compound	symmetry	case	theory	remark	hole conductivity effective mass (directional harmonic mean) [mₑ]
WCu2S2Se2	Cmm2, #35	2D form, 2-layer	optB88-vdW	-	0.618
Y2Sc3AlN6	Cm	-	DFT-PBEsol	doubtful: the gap is so narrow that the bands may be inverted	0.575
BiSn2Sb3Te8	Cm, #8	2D form, 1L nanosheet	GLLB-SC	-	0.185
ZnCdAs2S6	C2, #5	-	PBE+D3(BJ)	doubtful	1.011